Simulation summary

amorphous InGaZnO4 generated with a cooling rate of 270 K/ps, O vacancy (charge +1; the missing O was bonded to 1 In and 3 Zn; nearest metals In at 1.6 Å, Zn at 1.9 Å, Zn at 2.3 Å, Zn at 2.4 Å and Ga at 3.6 Å) by HSE06 on r2SCAN geometries (remark: not checked against measurements; a learned potential made the glass; this form is never the stable one in HSE06) → standard deviation of the whole ESR pattern from In, Ga and H hyperfine splittings 234.6 mT, standard deviation of the whole ESR pattern from In, Ga and H hyperfine splittings (without the nucleus that adds most) 3.4 mT, participation ratio of the spin (as a share of a cell of about 170 atoms) 0.048